* Si(100) 2×1 with both atoms of every dimer bearing one F, etch step (*Si)2(*SiF)Si• + COF2(g) → (*Si)2(*SiF)SiF + COF(g) (the dangling bond taking F from COF2), periodic surface cell, 1.18 nm² in area: HSE06-D3(BJ)//r²SCAN+rVV10 with a ωB97M-V cluster correction (remark: r2SCAN+rVV10 missed its lab check on barriers; semilocal DFT tends to lower or remove radicals' barriers) barrier height measured from the adsorbed state 1.61 eV, ETS − E_separated reactants 1.26 eV, reverse barrier from the adsorbed products 1.98 eV, overall barrier height with desorption, max(Ej − Ei) for state j after state i 1.61 eV
* α-cristobalite SiO2(101) with a single-silanol density of 4.9 × 10^14 cm⁻², etch step (*NH)2(*O)SiF + HF(g) + H2O(g) → (*NH)(*O)SiF2···*NH2 + H2O(g) (HF adding across the Si-N back bond, with H2O as the proton's relay; NH in place of two of the site's O neighbours), periodic surface cell, 1.63 nm² in area: r²SCAN+rVV10 (remark: this method missed its lab check on barriers) barrier height measured from the adsorbed state 0.86 eV, ETS − E_separated reactants -0.45 eV, reverse barrier from the adsorbed products 0.57 eV